According to r2SCAN+rVV10, hexagonal hafnium(0001) on an indium monoselenide (0001) (P6₃/mmc) substrate (remark: this method failed a lab check: work of separation) has a separation work of 1.98 J/m².
At the r2SCAN+rVV10 level, P63/mmc Os(0001) on P42/mnm TiO2(101) (remark: this method failed a lab check: work of separation) shows a separation work of 2.00 J/m².
According to r2SCAN+rVV10, rock-salt potassium fluoride (100) on a cubic magnesium sulfide (100) substrate, lattice match 2 has a separation work of 0.369 J/m², a shortest interfacial contact distance of 1.99 Å and an interface dipole potential of -2.84 eV.
At the r2SCAN+rVV10 with HSE06 band edges level, Fm-3m Pt(110) on C2/c BiVO4(11-1) (remark: this method failed a lab check: a barrier's change between two metals on one substrate) shows a φBn of 1.17 eV and a φBp of 1.97 eV.